DFT results

PET-OMAD-S (machine-learned potential) predicts that ordered AlAs0.5P0.5 (space group P4/mmm, #123) (1/1 superlattice) has a shear modulus (VRH average) of 35.08 GPa, an isotropic Young's modulus in the Voigt–Reuss–Hill (VRH) scheme of 93.51 GPa, a Voigt-Reuss-Hill Poisson ratio ν_VRH of 0.333, a polycrystalline longitudinal elastic wave velocity v_l of 5.989 km/s, a speed of sound (shear waves, polycrystal) of 2.998 km/s and a Debye temperature from elastic wave velocities of 389.4 K. MACE-MPA-0 (machine-learned potential) gives IrPtCo2Si4 (space group Pm, #6) (1/1 superlattice) a shear modulus (VRH average) of 85.73 GPa, an isotropic Young's modulus in the Voigt–Reuss–Hill (VRH) scheme of 222.9 GPa and a frequency of the highest optical mode at Γ in the computed cell of 402.0 cm⁻¹. PET-MAD-S 1.6 (machine-learned potential) predicts that Cs2SnBr3Cl3 (space group R3m, #160) (1/1 superlattice) has a shear modulus (VRH average) of 5.13 GPa, an isotropic Young's modulus in the Voigt–Reuss–Hill (VRH) scheme of 13.32 GPa, a frequency of the highest optical mode at Γ in the computed cell of 286.3 cm⁻¹, a Voigt-Reuss-Hill Poisson ratio ν_VRH of 0.299, a polycrystalline longitudinal elastic wave velocity v_l of 2.136 km/s and a speed of sound (shear waves, polycrystal) of 1.145 km/s. PET-OMat-S (machine-learned potential) gives TaWN (space group R3m, #160) (1/1 superlattice) a shear modulus (VRH average) of 69.25 GPa, an isotropic Young's modulus in the Voigt–Reuss–Hill (VRH) scheme of 191.8 GPa and a frequency of the highest optical mode at Γ in the computed cell of 580.1 cm⁻¹.